Simulation summary

At the GGA-PBEsol level, In₅GaP₄As₂ (space group P3m1) shows an elastic constant C44 of 27.66 GPa, a Poisson's ratio (Voigt–Reuss–Hill average) of 0.290, an empirical-model Hv of 4.730 GPa, an isotropic aggregate VP of 4.601 km/s, a transverse elastic wave velocity in the polycrystal of 2.504 km/s and an elastic Debye temperature θD of 282.8 K.